DFT results

Cu₂O(100) with bridging OH at an areal density of 5.6/nm², standing in for copper's native oxide, reaction MoO2Br2 → MoO2Br* + Br* (with one of the surface's OH pulled off it and onto the Mo), 1.43 nm² periodic slab model / rev-vdW-DF2//r²SCAN+rVV10 (remark: not checked against measurements) / reaction energy (from the separated reactants to the adsorbed products) -1.50 eV
organosilicate glass (SiCOH) with two methyl groups to three Si (modelled as Si27C18O45H54), reaction Si-O + HCl → Si-Cl + H-O of one molecule with one Si-O bond, at one 1.62 Å bond picked as typical, with the attacked Si bonded to 4 O, and the leaving O to 2 Si at an angle of 145° to the bond / rev-vdW-DF2 on r²SCAN+rVV10 geometries (remark: the same calculation in r2SCAN+rVV10 missed its lab check on reaction energies; the glass is a bond-switching model) / reaction energy (from the free gas and the empty glass, negative if favourable) 0.54 eV
elementary step *SiCl₃N(C(CH₃)(NCH(CH₃)₂))(CH(CH₃)₂) → *SiCl₂N(C(CH₃)(NCH(CH₃)₂))(CH(CH₃)₂) + *Cl on the Co/Si termination of CoSi(100) / rev-vdW-DF2 (remark: not checked against measurements; a lower, chelated state may have been missed) / reaction energy (each species adsorbed separately) -1.84 eV
reaction Zr(N(CH3)2)2(Cp)* → Zr(N(CH3)2)(Cp)* + N(CH3)2* on Si-terminated ZrSi2(021) (axes c < a < b) / r²SCAN+rVV10//rev-vdW-DF2 (remark: this method puts whole depositions too far uphill) / reaction energy (each species adsorbed separately) -0.92 eV
amorphous Si₂N₂O (1.7 NH₂/nm², 3.4 OH/nm², 3.4 NH/nm²), reaction OH* + aniline → NHPh* + H2O, 1.18 nm² periodic slab model / r²SCAN+rVV10 (remark: not checked against measurements; its edge-sharing tetrahedra may be unusually reactive; one patch of a glass that a learned potential made; the slab has a lower form) / reaction energy (from the separated reactants to the adsorbed products) -0.39 eV / reaction energy (from the separated reactants to the separated products) 0.13 eV / desorption energy of the gaseous product 0.52 eV
reaction Rh(EtCp)(CO)* → Rh(CO)* + (EtCp)* on Rh(111) / r²SCAN+rVV10//rev-vdW-DF2 (remark: this method puts whole depositions too far uphill; the slab's lower magnetic state isn't used) / reaction energy (each species adsorbed separately) -0.14 eV
surface reaction PH₂_ads → PH_ads + H_ads on IrAl(110), Al/Ir termination / r²SCAN+rVV10//rev-vdW-DF2 (remark: not checked against measurements) / reaction energy (each species adsorbed separately) -0.05 eV
reaction MoF5* + BH2* → MoF4* + BH2F* on Mo(110) precovered with 23.2 B per nm², periodic surface cell of 1.12 square nanometres / optB88-vdW//rev-vdW-DF2 (remark: this method puts whole depositions too far uphill; a ligand has nearly left the adsorbed molecule; an adsorbed state may be short-lived; a bond is so stretched that an adsorbate may be little more than its pieces) / reaction energy (each species adsorbed separately) -1.16 eV
elementary step CH₃Cl* → CH₃* + Cl* on the Si-terminated (011) surface of IrSi (axes b < a < c) / r²SCAN+rVV10//rev-vdW-DF2 (remark: not checked against measurements) / reaction energy (each species adsorbed separately) -2.24 eV
Si₃N₄ with an amorphous structure, reaction Si-N + H2S → Si-SH + H-N of one molecule with one Si-N bond, one bond chosen for a low-lying TS, d(Si–N) = 1.78 Å, ∠Si–N–Si = 108° and 112° from this bond, 4 N on the attacked Si, 3 Si on the leaving N / r²SCAN on r²SCAN+rVV10 geometries (remark: the same calculation in r2SCAN+rVV10 missed its lab check on reaction energies; a learned potential made the glass; other bonds change too; the molecule splits at another bond first; the attacked bond doesn't fully break) / reaction energy (from the free gas and the empty glass, negative if favourable) 2.79 eV
the reaction TaHI4* → TaI4* + H* on Al-terminated Al3Ta(110) / optB88-vdW//rev-vdW-DF2 (remark: this method puts whole depositions too far uphill) / reaction energy (each species adsorbed separately) 0.18 eV
OH-terminated amorphous SiO₂ (4.1 OH nm⁻²), reaction RuCpEt(CO)2 → Ru(C5H5)Et(CO)* + CO (RuCpEt(CO)2 = dicarbonyl(cyclopentadienyl)(ethyl)ruthenium), 1.45 nm² periodic slab model / rev-vdW-DF2//r²SCAN+rVV10 (remark: not checked against measurements; one patch of a glass that a learned potential made; the slab has a lower form) / reaction energy (from the separated reactants to the adsorbed products) 1.24 eV / reaction energy (from the separated reactants to the separated products) 1.49 eV / reaction energy (from the separated reactants to the separated products, with the surface annealed) 1.39 eV / desorption energy of the gaseous product 0.25 eV